First-principles data

[DFT (r2SCAN)] RbZn4As3 in P4/mmm, biaxial ε∥ = +1.5%, (001) plane: elastic strain energy = 3.090 meV per atom, mean biaxial stress (tension positive) = 1.440 GPa